First-principles data

Crystal; Space group; System; Functional; Frequency below which heat is carried in 100 nm grains (50%) [cm-1]; Frequency below which heat is carried in 100 nm grains (90%) [cm-1]
RbBe2P3O10; C2/c; at 300 K; r2SCAN; 100; 427
Sr4Ti5Si4O22; C2/m; at 600 K; r2SCAN; 77; 404
RbBe2PH2; Cmcm; at 300 K; r2SCAN; 158; 556
Bi12FeO20; I222; at 300 K; r²SCAN+U; 29; 295
β-magnesium chloride; P-3m1; calculated at 300 K; r²SCAN+rVV10; 99; 187
Ca2FeSbO6; P21/c; at 300 K; r²SCAN+U; 96; 245
DyFeO3 orthoferrite; -; calculated at 600 K; r²SCAN+U; 68; 335
monoclinic Al1 Cr1 La3 S7; P2_1; calculated at 300 K; r2SCAN; 33; 103
Rb3Ag3P2; R-3m; at 300 K; r²SCAN+rVV10; 35; 89
orthorhombic Sr2Ge; Pnma; at 300 K; r2SCAN; 48; 118
AgGaSeS; I212121; at 300 K; r2SCAN; 46; 227
monoclinic As1 Ca1 Cr1 O5; C2/c; calculated at 300 K; r²SCAN+U; 93; 350
demicheleite-(I) (bismuth sulfoiodide); Pnma; calculated at 600 K; r²SCAN+rVV10; 35; 102
Na2PtTeO6; P-31c; at 600 K; r2SCAN; 83; 161
Mg2SeS; I-42d; at 600 K; r2SCAN; 65; 153
monoclinic Ag1 Au1 S2; C2/m; calculated at 300 K; r²SCAN+rVV10; 69; 237
Cu2CrS4; I-42m; at 300 K; r²SCAN+rVV10; 71; 155
monoclinic nickel pyrovanadate; P2_1/c; calculated at 600 K; r²SCAN+U; 74; 152
rhombohedral In1 Si1 Te1; R-3m; calculated at 600 K; r²SCAN+rVV10; 57; 209
Y4CoCr3O12; P-1; at 300 K; r²SCAN+U; 96; 284
triclinic O5 Pd1 Sr1 V1; P-1; calculated at 300 K; r2SCAN; 68; 297
tetragonal aluminum sulfide; I4_1/amd; calculated at 600 K; r2SCAN; 76; 212
rhombohedral Cr3 Mg2 Mn1 S8; R-3m; calculated at 600 K; r2SCAN; 71; 207
MgCoSnO4; Imma; at 600 K; r²SCAN+U; 86; 258